Computed values

crystal & case & theory & remark & bond length Cl-V [Å] & height above the adsorbate-free surface's top heavy atom [Å] \\
\hline
α-cristobalite SiO$_{2}$(101) surface with 4.9 single silanol groups per nm² & Cl atom (in Cl2HOV; bonded to V; one of 2 alike) of the adsorbed product of the step O-VCl3* + H2O + H2O → O-VCl2(OH)* + HCl + H2O (earlier: VCl4 binds at O-H and loses Cl as HCl), coverage 0.61 per nm² & r2SCAN+rVV10 & the product may have lower forms & 2.20 & 2.6 \\